* AlMo4GeC2 (P-6m2), neutral missing molybdenum atom (site 1 of 2), 32-atom cell: mTASK density of states within about 0.4 eV of the Fermi level 0.477 states/eV per atom
* MgCa2BaSi2O8 (P-3), sulfur incorporated on the oxygen sublattice (4-fold site), 4.17% S: evGW0@PBEsol theoretical widest gap near the Fermi level 6.810 eV, theoretical gap between filled and empty levels 6.810 eV
* SrPt2InSb (P21/m), (010) surface, 9.0 Å film: HSE12s+SOC theoretical band gap 0.00 eV
* Mo4VGeSi2 (I4/mcm), (101) facet, 8.6 Å film: r2SCAN meta-GGA work function 4.31 eV
* FePSe (P2_1/c), (001) facet, 7.9 Å film: HSE06 hybrid DFT theoretical band gap 0.00 eV
* In2Ga2S3Se, sheet: r2SCAN meta-GGA lattice constant a 3.772 Å, lattice constant b 6.549 Å, height between the outermost atoms 5.013 Å
* Co3Si (P63/mmc), Mo substituting for Si, 1 in 6: PBEsol+DMFT largest lasting moment of a d shell in the paramagnet 0.307 μB, largest instantaneous moment of a d shell 1.760 μB
* ZnCdMgTe3 (Imm2), (010) facet, 11.2 Å film: DFT-LDA (remark: doubtful: it includes the strain energy of another functional's geometry) surface energy 0.42 J/m²
* HfTa4Nb2C7 (C2/m), neutral C vacancy (next to 2 Hf, 1 Nb and 3 Ta), 28-atom cell: r2SCAN meta-GGA mean outward shift of the defect site's first shell of neighbours 0.069 Å, largest shift of a host atom 0.092 Å
* Rh3Mn2Ge (P-3m1), (11-20) facet, 4.2 Å film: HSE06 hybrid DFT density of states within about 0.2 eV of the Fermi level 0.308 states/eV per atom, spin polarisation near the Fermi level -22.43 %, largest spin moment on one atom 4.345 μB
* Ga2SbS4 (I4/m), (100) surface, 7.2 Å film: r2SCAN meta-GGA work function 5.62 eV
* ZnIrBa2O6 (Fm-3m): r2SCAN meta-GGA (remark: not the ground state) largest spin moment on one atom 1.313 μB
* Y3CoTe (P21/m): PET-OMat-S (machine-learned potential) bulk modulus 56 GPa
* PbC2N2S2 (C2/c), neutral missing nitrogen atom, 28-atom cell: HSE06 hybrid DFT mean outward shift of the defect site's first shell of neighbours -1.041 Å, largest shift of a host atom 1.128 Å
* Ti2IrSi2 (C2/m), (010) surface, 7.7 Å film: r2SCAN meta-GGA mean distance to the nearest neighbour 2.418 Å, distance between the film's outermost nuclei 6.822 Å, shortest distance between two atoms 2.279 Å
* Hf2Pd3Ag (P4mm): r2SCAN meta-GGA energy of formation -0.67 eV per atom